Calculated properties

crystal  space group  method  remark  enthalpy of mixing ΔH_mix from the F-43m end members InP and InSb [meV atom⁻¹]
ordered InSb0.5P0.5  P-4m2, tetragonal  WC  doubtful: it includes the strain energy of another functional's geometry  47.91